Computed values

We ran an independent-particle absorption spectrum (r2SCAN, shifted to HSE06's gap) on LiReO4 (P3121) (gap: HSE06, wavelength: 589, thickness: 500) and found that its theoretical offset of the absorption edge above E$_{g}$ is 0.00 eV, its polarization anisotropy of the absorption onset is 0.00 eV, its linear absorption coefficient at a wavelength of 589 nm is 0.00 per μm, its maximum theoretical power conversion efficiency (PCE) of a solar absorber layer 500 nm thick is 0.0 %, its refractive index at 589 nm is 1.80 and its Δn at 589 nm is 0.008.

We ran an independent-particle absorption spectrum (r2SCAN+rVV10, shifted to HSE06's gap) on AgPb$_{2}$BS$_{4}$ (I$\bar{4}$2m, No. 121) (gap: HSE06, wavelength: 589, thickness: 500) and found that its theoretical offset of the absorption edge above E$_{g}$ is 0.17 eV, its polarization anisotropy of the absorption onset is 0.23 eV, its linear absorption coefficient at a wavelength of 589 nm is 11.84 per μm, its maximum theoretical power conversion efficiency (PCE) of a solar absorber layer 500 nm thick is 11.4 %, its refractive index at 589 nm is 3.64 and its Δn at 589 nm is 0.173.